- Ta₄N₅ [I4/m], Pt diffusing interstitially: DFT-r2SCAN Bader charge of Pt (in the lowest state) -0.05 e, magnetic moment of Pt (in the lowest state) 0 μB, relaxation volume (in the lowest state) 10.8 Å³, shortest Pt-N distance (in the lowest state) 1.99 Å
- otherwise H-passivated (110) surface of Si, band of the Si-Si stretch of SiH3 bonded to Si (mixed with the Ge-Si stretch of SiH2 bonded to Ge and Si; one mode per cell) at the reacting site after the step Si2H6(g) → Si2H5* + H* (at two bonded surface atoms (bare Si and bare Ge)), slab model with a cell area of 1.3 nm²: DFT-PBEsol (remark: the product may have lower forms) harmonic wavenumber 437 cm-1
- CdF₂(111) facet, reaction Cd* + 2 F* + 2 SiI4(g) → Cd vacancy + CdI2(g) + 2 SiFI3(g) at a top Cd atom (originally bonded to 7 F), in-plane supercell area: 1.50 nm2: rev-vdW-DF2//r2SCAN+rVV10 (remark: r2SCAN+rVV10 missed its lab check on which materials etch) overall reaction energy per atom removed 0.44 eV
- ferroelectric orthorhombic hafnium dioxide, Sr_{Hf}-v_{O} pair, charge +1, spin 1/2, on the O site with 3 Hf at a mean 2.10 Å, about C1 symmetry, nucleus: Hf with 7 O at 2.07 to 2.23 Å, 2.07 Å from the atom with the most spin: r2SCAN on HSE06 geometries (remark: this charge is never the stable one; the electron may be partly the host's own) net spin on the atom (in its Voronoi cell) -0.006 electrons
- vapor-phase conversion of In(CH₃)₃ and GeH₄ into InH(CH₃)₂ and GeH₃CH₃ by exchange of ligands: PW6B95-D3(BJ)//ωB97X-D3(BJ) (remark: not checked against measurements) reaction enthalpy at 298 K -7.5 kJ/mol
- monoclinic ZrO2 [P21/c], Se on O's site, on the O site with 3 Zr neighbours at a mean 2.09 Å, net spin 0 μB at charge +4 and 1 μB at charge +3, in a metastable form at charge +4: DD-r2SCAN + one-dimensional multiphonon theory with HSE06 coupling (remark: it has rearranged away from the named sites; one charge is never the lowest (negative U); the host also self-traps holes; the repulsion is overstated; such values missed their lab check badly, and real capture can be far faster) direct multiphonon capture cross-section at 300 K (hole capture at charge +3) 8.3e-22 cm²
- pseudomorphic Al0.25Ga0.75N on GaN(0001), Ga atom (bonded to 3 N at 1.96 to 2.00 Å; 1.9 Å from the defect's centre; 0.9 Å into the Al0.25Ga0.75N from the interface at the N face (000-1) of GaN) at an N vacancy (charge 0; spin moment 1 μB; 1.6 Å into the Al0.25Ga0.75N from the interface at the N face (000-1) of GaN) in a stack: r2SCAN ΔSCF on HSE06 geometries (remark: atoms' shifts narrowly missed their lab check; one small model of the interface; the alloy is an ordered stand-in; the mean of any spin-split line) core-level Ga 2p binding-energy shift (relative to the same atom without the defect) -0.32 eV
- Mo_Cu in a-Cu₅₀Ta₅₀, mean across local environments, one per site: RPBE on r2SCAN geometries (remark: not checked against measurements; a learned potential made the glass; only 1 site gave a value; sites were chosen for an easy hop of the host's atom) binding energy to a neighbouring Cu vacancy (positive if they attract) -0.12 eV